First-principles data

Zr₂Nb₂WRe (space group C2/m, no. 12) / SevenNet-l3i5 (machine-learned potential) / bulk modulus: 193 GPa
ordered Hf₀.₅Zr₀.₅N (space group P3m1, no. 156) / PBEsol / electronic density of states near the Fermi level (within about 0.4 eV): 0.263 states/eV per atom
Ga3P2As (space group Cc), -3% biaxial strain in the (001) plane, other dimensions held / PBEsol / direction-averaged hole mass m_h (harmonic mean): 0.197 m0 / energy relative to the unstrained structure: 26.22 meV atom⁻¹ / mean in-plane stress (negative in compression): -6.960 GPa
Ga3P2N, sheet / PBE / ionization potential (IP): 4.93 eV